Calculated properties

Task: estimate the r²SCAN result for LuSI in #59.
Answer: frequency of the highest optical mode at q = 0 neglecting LO–TO splitting 325 1/cm, phonon frequency ω of the strongest Raman-active mode with 120 < ω < 400 cm⁻¹ 156 1/cm, Raman scattering efficiency of the strongest peak in the 120–400 cm⁻¹ range 303.7 10⁻⁹ per cm and steradian, total Raman scattering efficiency in the 120–400 cm⁻¹ range (excluding LO modes) 548.0 10⁻⁹ per cm and steradian and integrated intensity of the strongest Raman peak between 120 and 400 cm⁻¹ relative to the whole spectrum 35 %

Task: estimate the r2SCAN+rVV10 result for LiYbBi in #62.
Answer: frequency of the highest optical mode at q = 0 neglecting LO–TO splitting 358 1/cm

Q: What does r²SCAN give for Sr2GaTaO6 in #87?
A: The frequency of the highest optical mode at q = 0 neglecting LO–TO splitting is 854 1/cm, the position of the strongest IR band is 241 1/cm, the strongest IR peak intensity normalized to the sum of all IR intensities is 32 %, the band strength A of the most intense infrared absorption is 3290 km/mol per formula unit and the total IR intensity per unit volume is 84.07 km/mol per Å³.

Task: estimate the r2SCAN+rVV10 result for RbLaS2 in #166.
Answer: frequency of the highest optical mode at q = 0 neglecting LO–TO splitting 246 1/cm, phonon frequency ω of the strongest Raman-active mode with 120 < ω < 400 cm⁻¹ 192 1/cm, Raman scattering efficiency of the strongest peak in the 120–400 cm⁻¹ range 310.6 10⁻⁹ per cm and steradian, total Raman scattering efficiency in the 120–400 cm⁻¹ range (excluding LO modes) 359.3 10⁻⁹ per cm and steradian and integrated intensity of the strongest Raman peak between 120 and 400 cm⁻¹ relative to the whole spectrum 86 %

Q: What does r2SCAN+rVV10 give for Li5BaAu in #123?
A: The frequency of the highest optical mode at q = 0 neglecting LO–TO splitting is 392 1/cm, the wavenumber of the softest optical phonon is 17 1/cm and the vibrational frequency of barium moving in phase with its own copies is 39 1/cm.

Task: estimate the r2SCAN+rVV10 result for CsMgBr3 in P63/mmc.
Answer: frequency of the highest optical mode at q = 0 neglecting LO–TO splitting 335 1/cm, phonon frequency ω of the strongest Raman-active mode with 120 < ω < 400 cm⁻¹ 160 1/cm, Raman scattering efficiency of the strongest peak in the 120–400 cm⁻¹ range 102.2 10⁻⁹ per cm and steradian, total Raman scattering efficiency in the 120–400 cm⁻¹ range (excluding LO modes) 102.2 10⁻⁹ per cm and steradian and integrated intensity of the strongest Raman peak between 120 and 400 cm⁻¹ relative to the whole spectrum 66 %

Task: estimate the r²SCAN result for AuCu3-type YSn3.
Answer: frequency of the highest optical mode at q = 0 neglecting LO–TO splitting 147 1/cm, wavenumber of the softest optical phonon 66 1/cm and vibrational frequency of yttrium moving in phase with its own copies 114 1/cm

Q: What does r²SCAN give for Ba2CuInH4 in Amm2?
A: The frequency of the highest optical mode at q = 0 neglecting LO–TO splitting is 1390 1/cm.